Within SCAN+rVV10, neutral Te on the Se site (Te_Se) (site 3 of 3) in Mg2Zn3Se3Te2 [Cm] (30-atom supercell, referenced to the pure elements) (remark: doubtful: it includes the strain energy of another functional's geometry) is found to have a formation enthalpy of 0.94 eV.
Within HSE06, a neutral Pd vacancy defect (v_Pd) (8-fold site) in Ti3Pd4 [R-3] (supercell of 28 atoms, under titanium-rich conditions) (remark: doubtful: it includes the strain energy of another functional's geometry) is found to have a formation enthalpy of 0.65 eV.
A neutral Mo vacancy defect (v_Mo) (next to 12 Fe and 4 Mo) in ScMo3Fe8 [P3m1] (36-atom supercell, referenced to the pure elements) was studied in r2SCAN+rVV10 (remark: doubtful), where its formation enthalpy equals 3.51 eV.
A neutral Si vacancy (site 4 of 6) in Sn3GeSi6 [Cm] (30-atom cell, from the pure elements) was studied in SevenNet-l3i5 (machine-learned potential), where its formation enthalpy equals 0.83 eV.